Compound; Space group; Case; Theory; Ionisation energy [eV]
AgOTf (10-11) surface; No. 148; F termination above O (out of AgO), F, C (out of CF), S, O, F (out of CF), O, Ag (out of AgO) and F, from the bulk band edges; r²SCAN+rVV10; 8.32
sapphire (aluminium oxide); -; (10-11) face, O termination above Al, O and Al, from the bulk band edges; r²SCAN; 8.61